First-principles data

r²SCAN on r²SCAN+rVV10 geometries predicts that an antipolar o-Hf$_{0.5}$Zr$_{0.5}$O$_{2}$ (001) film (Pbca, freestanding, 6 cation layers thick) (indexed on a 10.0 × 5.2 × 5.1 Å cell, Hf and Zr in alternate planes, bare, doped with 1 Ti for Hf per 53 Å² cell, dopants in the outermost cation layer) (remark: the same calculation in r2SCAN+rVV10 missed its lab check) has a ΔE$_{seg}$(Ti) referenced to the slab centre (favourable if < 0) of -1.082 eV per Ti. r²SCAN on r²SCAN+rVV10 geometries gives a Pca2_1 ZrO$_{2}$ (010) slab in vacuum (6 cation layers) (2×1 surface supercell, polar axis c, bare, 1 Ti on the Zr sublattice per 54 Å² cell, dopants in the outermost cation layer) (remark: the same calculation in r2SCAN+rVV10 missed its lab check) a ΔE$_{seg}$(Ti) referenced to the slab centre (favourable if < 0) of -0.492 eV per Ti. one-shot HSE06 on r²SCAN+rVV10 orbitals and geometries predicts that a free-standing (110)-cut membrane of rutile-structured SnO$_{2}$ (P42/mnm) comprising 6 cationic layers (2×1 lateral cell (43 Å²), no adsorbates, 1 substitutional Ti at Sn sites, dopants in the subsurface cation layer) (remark: the same calculation in r2SCAN+rVV10 missed its lab check) has a ΔE$_{seg}$(Ti) referenced to the slab centre (favourable if < 0) of -0.082 eV per Ti.